Crystal  System  Theory  Remark  Energy relative to the polar orthorhombic Pca2_1 film [meV per formula unit]
charge-compensated Ga-doped tetragonal Hf<sub>0.5</sub>Zr<sub>0.5</sub>O<sub>2</sub> (P42/nmc) with Ga on 6.25% of cation sites and vacancies on 1.56% of O sites  lattice-matched to the polar phase's (111) plane under -1% biaxial strain, own minimum-energy orientation, cation disorder from a single Hf<sub>15</sub>Zr<sub>15</sub>Ga<sub>2</sub>O<sub>63</sub> SQS  PBEsol  the same calculation in r2SCAN+rVV10 missed its lab check; the tetragonal cell is distorted, and is tetragonal only on average  2.8
vacancy-compensated Sr-doped Pca2₁ ZrO<sub>2</sub>, Sr on 3.12% of cation sites and vacancies on 1.56% of O sites  lattice-matched to the polar phase's (111) plane under +2% biaxial strain, own minimum-energy orientation, cation disorder from a single Zr<sub>31</sub>SrO<sub>63</sub> SQS  r2SCAN+rVV10  not checked against measurements  0.0
HfO<sub>2</sub>:Ba (3.12 cat%) in the monoclinic P21/c phase with compensating V_O on 1.56% of sites  lattice-matched to the polar phase's (111) plane under -2% biaxial strain, own minimum-energy orientation, cation disorder from a single Hf<sub>31</sub>BaO<sub>63</sub> SQS  r2SCAN+rVV10  not checked against measurements; the monoclinic phase is strongly distorted  23.6
antipolar Pbca phase of Hf<sub>0.5</sub>Zr<sub>0.5</sub>O<sub>2</sub> with Mg substituted on 3.12% of the cation sites and 1.56% of the O sites vacant for charge compensation  lattice-matched to the polar phase's (001) plane under -2% biaxial strain, own minimum-energy orientation, cation disorder from a single Zr<sub>16</sub>Hf<sub>15</sub>MgO<sub>63</sub> SQS  PBEsol  not checked against measurements  -41.0
monoclinic (P21/c) ZrO2 with Ba on 3.12% of the cation sites and compensating vacancies on 1.56% of the O sites  clamped to the polar phase's (111) plane at +3% biaxial strain, in its own lowest orientation, one quasi-random Zr31BaO63 cell  r2SCAN  not checked against measurements  -42.3
charge-compensated Sr-doped tetragonal HfO<sub>2</sub> (P42/nmc) with Sr on 3.12% of cation sites and vacancies on 1.56% of O sites  lattice-matched to the polar phase's (001) plane under -3% biaxial strain, own minimum-energy orientation, cation disorder from a single Hf<sub>31</sub>SrO<sub>63</sub> SQS  LDA  the same calculation in r2SCAN+rVV10 missed its lab check; the tetragonal cell is distorted, and is tetragonal only on average  12.2
antipolar Pbca phase of Hf<sub>0.5</sub>Zr<sub>0.5</sub>O<sub>2</sub> with Ca substituted on 3.12% of the cation sites and 1.56% of the O sites vacant for charge compensation  lattice-matched to the polar phase's (111) plane under +2% biaxial strain, own minimum-energy orientation, cation disorder from a single Zr<sub>16</sub>Hf<sub>15</sub>CaO<sub>63</sub> SQS  HSE06 on r2SCAN+rVV10 geometries  not checked against measurements  0.5
Hf<sub>0.5</sub>Zr<sub>0.5</sub>O<sub>2</sub> in the tetragonal P42/nmc phase with 6.25% titanium substitution on the cation sublattice  lattice-matched to the polar phase's (001) plane under -3% biaxial strain, own minimum-energy orientation, cation disorder from a single Hf<sub>15</sub>Zr<sub>15</sub>Ti<sub>2</sub>O<sub>64</sub> SQS  r2SCAN  the same calculation in r2SCAN+rVV10 missed its lab check; the tetragonal cell has distorted in this method  4.6
tetragonal HfO<sub>2</sub> (P42/nmc) whose O sites are 1.56% vacant, uncompensated  Hf<sub>32</sub>O<sub>63</sub> cell, energetically most favorable orientation of this phase when held to the polar phase's (001) plane at -2% equibiaxial strain  HSE06 on r2SCAN+rVV10 geometries  the same calculation in r2SCAN+rVV10 missed its lab check  57.8
polar orthorhombic (Pca21) Hf<sub>0.5</sub>Zr<sub>0.5</sub>O<sub>2</sub> with Ce on 6.25% of the cation sites  lattice-matched to the polar phase's (001) plane under -3% biaxial strain, own minimum-energy orientation, cation disorder from a single Hf<sub>15</sub>Zr<sub>15</sub>Ce<sub>2</sub>O<sub>64</sub> SQS  r2SCAN  not checked against measurements  -61.1
polar orthorhombic (Pca21) HfO<sub>2</sub> with Ce on 6.25% of the cation sites  lattice-matched to the polar phase's (111) plane under -1% biaxial strain, own minimum-energy orientation, cation disorder from a single Hf<sub>30</sub>Ce<sub>2</sub>O<sub>64</sub> SQS  PBEsol  not checked against measurements  0.0
monoclinic (P21/c) Hf0.5Zr0.5O2 with Sc on 6.25% of the cation sites and compensating vacancies on 1.56% of the O sites  clamped to the polar phase's (111) plane at +3% biaxial strain, in its own lowest orientation, one quasi-random Hf15Zr15Sc2O63 cell  r2SCAN+rVV10  not checked against measurements  -44.1
monoclinic (P21/c) HfO2  clamped to the polar phase's (101) plane at -1% biaxial strain, in its own lowest orientation  PBEsol  not checked against measurements; the monoclinic phase is strongly distorted  46.8
Hf<sub>0.5</sub>Zr<sub>0.5</sub>O<sub>2</sub>:Y (6.25 cat%) in the monoclinic P21/c phase with compensating V_O on 1.56% of sites  lattice-matched to the polar phase's (001) plane under -1% biaxial strain, own minimum-energy orientation, cation disorder from a single Hf<sub>15</sub>Zr<sub>15</sub>Y<sub>2</sub>O<sub>63</sub> SQS  r2SCAN+rVV10  not checked against measurements  -15.2
vacancy-compensated Sc-doped Pca2₁ HfO<sub>2</sub>, Sc on 6.25% of cation sites and vacancies on 1.56% of O sites  lattice-matched to the polar phase's (001) plane under -3% biaxial strain, own minimum-energy orientation, cation disorder from a single Hf<sub>30</sub>Sc<sub>2</sub>O<sub>63</sub> SQS  PBEsol  not checked against measurements  -61.2
vacancy-compensated Ca-doped Pca2₁ HfO<sub>2</sub>, Ca on 3.12% of cation sites and vacancies on 1.56% of O sites  lattice-matched to the polar phase's (111) plane under -2% biaxial strain, own minimum-energy orientation, cation disorder from a single Hf<sub>31</sub>CaO<sub>63</sub> SQS  PBEsol  not checked against measurements  0.0